First-principles data

Hf3PtAu2Zn3 (P-62m)
functional: r²SCAN
DOS at the Fermi level: 0.57 per eV per atom

NiRh3 (Pmmm)
functional: r²SCAN
DOS at the Fermi level: 1.39 per eV per atom

Ag4Au3Sn2 (C2/m)
functional: r²SCAN
DOS at the Fermi level: 0.30 per eV per atom

LaMg2Au2Ge2 (R-3m)
functional: r²SCAN
DOS at the Fermi level: 0.22 per eV per atom

Sr2MnPd3Sb4 (P-4m2)
functional: r²SCAN
DOS at the Fermi level: 0.31 per eV per atom

Ba3Zn2Sn3 (Cmcm)
functional: r²SCAN
DOS at the Fermi level: 0.031 per eV per atom

YRh2Cu3 (P6/mmm)
functional: r²SCAN
DOS at the Fermi level: 0.86 per eV per atom

Ca3Zn3Ga2 (Cmcm)
functional: r²SCAN
DOS at the Fermi level: 0.51 per eV per atom

Ni6ZnB3 (Cmc21)
functional: r²SCAN
DOS at the Fermi level: 0.37 per eV per atom

(O2)RuF5 (Immm)
functional: r2SCAN+rVV10
DOS at the Fermi level: 0.34 per eV per atom

TiPd5In4 (P4/mmm)
functional: r²SCAN
DOS at the Fermi level: 0.41 per eV per atom

cubic perovskite ScRh3B
functional: r²SCAN
DOS at the Fermi level: 0.68 per eV per atom

Sc2Pd4CuSn (R-3m)
functional: r²SCAN
DOS at the Fermi level: 0.42 per eV per atom

Y11Mg9Cu4 (Cmmm)
functional: r²SCAN
DOS at the Fermi level: 0.83 per eV per atom

TiNi2Zn (Fm-3m)
functional: r²SCAN
DOS at the Fermi level: 0.66 per eV per atom

Lu5Ni19B6 (P6/mmm)
functional: r²SCAN
DOS at the Fermi level: 0.47 per eV per atom